DFT results

crystal  space group  theory  net spin moment [μB per atom]
tetragonal Li2O2Zn  P4_2/nmc  r2SCAN+rVV10  0.00
monoclinic Ca3O4Pd  C2/m  r2SCAN+rVV10  0.00
tetragonal BaBr4Pt  I4/mcm  rev-vdW-DF2  0.00
Zr2Ge2SbTe  P4mm  r²SCAN  0.00
hexagonal Be4CuSc  P6_222  r²SCAN  0.00
orthorhombic I2S2ScY  Pmm2  vdW-DF-cx  0.00
tetragonal CdLi2SiTe4  I-42m  HSE  0.00
orthorhombic Ba2CuLiP2  Pnma  r²SCAN  0.00
monoclinic B6InK5O12  C2  r²SCAN  0.00
MgNb2O4  Cm  r²SCAN  0.00
zinc-blende gallium phosphide  -  r²SCAN  0.00
Cr2Se2IBr  Ama2  r2SCAN+rVV10  1.00